Computed values

interfacial Sn in the Cu(111)/N-TiN(111) coincidence interface (N-terminated TiN) (preferred site, area per solute 0.66 nm², surface cell ratio 4:3, relative rotation 30°, residual TiN strain -2.4% / -2.4%) was studied in DFT-r2SCAN (remark: an idealized interface, with no sites tried inside the TiN), where its shortest Sn-Cu distance from the solute equals 2.60 Å, its Bader charge of the Sn solute equals 0.37 e and its Voronoi volume of the Sn solute equals 12.7 Å³.